{"formula": "Sc4Hf3TiN8", "sg": "R-3m", "xc": "r2SCAN", "interband ε2 (0.5 eV)": 7.7, "interband ε2 (0.75 eV)": 7.4, "interband ε2 (1 eV)": 6.4, "interband ε2 (1.25 eV)": 4.2, "interband ε2 (1.5 eV)": 2.6, "interband ε2 (2 eV)": 0.98}
{"formula": "Y2GeSi", "sg": "Amm2", "xc": "r2SCAN", "interband ε2 (3 eV)": 16, "interband ε2 (5 eV)": 8.9}
{"formula": "Ti2PdN", "sg": "P63/mmc", "xc": "r2SCAN", "interband ε2 (0.5 eV)": 82, "interband ε2 (0.75 eV)": 49, "interband ε2 (1 eV)": 32, "interband ε2 (1.25 eV)": 27, "interband ε2 (1.5 eV)": 27, "interband ε2 (2 eV)": 17}
{"formula": "La2Rh2Ga", "sg": "Cmce", "xc": "r2SCAN", "interband ε2 (3 eV)": 16, "interband ε2 (5 eV)": 7.2}
{"formula": "SrLaNi8B2", "sg": "P6/mmm", "xc": "r2SCAN", "interband ε2 (0.5 eV)": 62, "interband ε2 (0.75 eV)": 50, "interband ε2 (1 eV)": 52, "interband ε2 (1.25 eV)": 35, "interband ε2 (1.5 eV)": 24, "interband ε2 (2 eV)": 25}
{"formula": "Ca3PdGa3Si2", "sg": "P-62m", "xc": "r2SCAN", "interband ε2 (3 eV)": 13, "interband ε2 (5 eV)": 6.8}
{"formula": "YGa2Al", "sg": "P4/mmm", "xc": "r2SCAN", "interband ε2 (3 eV)": 14, "interband ε2 (5 eV)": 6.8}
{"formula": "Mo3Al2C", "sg": "P4132", "xc": "r2SCAN", "interband ε2 (3 eV)": 16, "interband ε2 (5 eV)": 11}
{"formula": "La4AsSe3", "sg": "I4/mmm", "xc": "r²SCAN+rVV10", "interband ε2 (0.5 eV)": 4.9, "interband ε2 (0.75 eV)": 1.4, "interband ε2 (1 eV)": 1.1, "interband ε2 (1.25 eV)": 0.92, "interband ε2 (1.5 eV)": 1.1, "interband ε2 (2 eV)": 1.8}
{"formula": "Sc3Au2Al4", "sg": "C2/m", "xc": "r2SCAN", "interband ε2 (3 eV)": 12, "interband ε2 (5 eV)": 10}
{"formula": "CaAgZn11", "sg": "C2/m", "xc": "r2SCAN", "interband ε2 (0.5 eV)": 112, "interband ε2 (0.75 eV)": 71, "interband ε2 (1 eV)": 49, "interband ε2 (1.25 eV)": 34, "interband ε2 (1.5 eV)": 29, "interband ε2 (2 eV)": 25}
{"formula": "Sr2PdSb3", "sg": "Pmm2", "xc": "r²SCAN+rVV10", "interband ε2 (3 eV)": 8.6, "interband ε2 (5 eV)": 7.0}
{"formula": "Mg3Au2Zn2", "sg": "Cmmm", "xc": "r2SCAN", "interband ε2 (0.5 eV)": 98, "interband ε2 (0.75 eV)": 64, "interband ε2 (1 eV)": 49, "interband ε2 (1.25 eV)": 30, "interband ε2 (1.5 eV)": 22, "interband ε2 (2 eV)": 15}
{"formula": "ZrPd7Al2", "sg": "I4/mmm", "xc": "r2SCAN", "interband ε2 (3 eV)": 14, "interband ε2 (5 eV)": 7.3}
{"formula": "HfZr2Pt", "sg": "Imm2", "xc": "r2SCAN", "interband ε2 (3 eV)": 14, "interband ε2 (5 eV)": 12}
{"formula": "ZrTaSi", "sg": "Pnma", "xc": "r2SCAN", "interband ε2 (0.5 eV)": 53, "interband ε2 (0.75 eV)": 40, "interband ε2 (1 eV)": 34, "interband ε2 (1.25 eV)": 27, "interband ε2 (1.5 eV)": 24, "interband ε2 (2 eV)": 20}
{"formula": "La8IrPt3Te4", "sg": "R-3m", "xc": "r²SCAN+rVV10", "interband ε2 (3 eV)": 13, "interband ε2 (5 eV)": 8.6}
{"formula": "YSc2S4", "sg": "Cmcm", "xc": "r2SCAN", "interband ε2 (0.5 eV)": 11, "interband ε2 (0.75 eV)": 12, "interband ε2 (1 eV)": 7.1, "interband ε2 (1.25 eV)": 5.6, "interband ε2 (1.5 eV)": 2.9, "interband ε2 (2 eV)": 0.84}
{"formula": "LaMgZn2Ge2", "sg": "P-3m1", "xc": "r2SCAN", "interband ε2 (0.5 eV)": 27, "interband ε2 (0.75 eV)": 23, "interband ε2 (1 eV)": 25, "interband ε2 (1.25 eV)": 24, "interband ε2 (1.5 eV)": 22, "interband ε2 (2 eV)": 21}
{"formula": "La2Rh4PdGe3", "sg": "P-4m2", "xc": "r2SCAN", "interband ε2 (0.5 eV)": 82, "interband ε2 (0.75 eV)": 43, "interband ε2 (1 eV)": 39, "interband ε2 (1.25 eV)": 31, "interband ε2 (1.5 eV)": 24, "interband ε2 (2 eV)": 19}
{"formula": "ZrWAl", "sg": "Imma", "xc": "r2SCAN", "interband ε2 (0.5 eV)": 57, "interband ε2 (0.75 eV)": 37, "interband ε2 (1 eV)": 40, "interband ε2 (1.25 eV)": 40, "interband ε2 (1.5 eV)": 32, "interband ε2 (2 eV)": 23}
{"formula": "Sn3P4", "sg": "R-3m", "xc": "r²SCAN+rVV10", "interband ε2 (0.5 eV)": 17, "interband ε2 (0.75 eV)": 18, "interband ε2 (1 eV)": 18, "interband ε2 (1.25 eV)": 16, "interband ε2 (1.5 eV)": 14, "interband ε2 (2 eV)": 17}
{"formula": "Sc8C3OS4", "sg": "R-3m", "xc": "r2SCAN", "interband ε2 (3 eV)": 6.4, "interband ε2 (5 eV)": 7.1}
{"formula": "Ba3Zn8Ga3", "sg": "C2/m", "xc": "r2SCAN", "interband ε2 (0.5 eV)": 63, "interband ε2 (0.75 eV)": 43, "interband ε2 (1 eV)": 35, "interband ε2 (1.25 eV)": 28, "interband ε2 (1.5 eV)": 26, "interband ε2 (2 eV)": 23}